Computed values

| Crystal | System | Functional | Remark | Ground-state q_Bader(W) [e] | Bader charge on W in the core-hole state, including the charge of the hole [e] |
|---|---|---|---|---|---|
| adsorbate-free W (110) facet | surface W atom (bonded to 10 W, and to N of the adsorbate; 0.1 Å above the adsorbate-free surface's top heavy atom; one of 2 alike) beside the adsorbed product of the step SiH3(NiPr2) → SiH3* + NiPr2*, coverage 0.88 per nm² | r2SCAN on r2SCAN+rVV10 geometries | the product may have lower forms | 0.27 | -0.30 |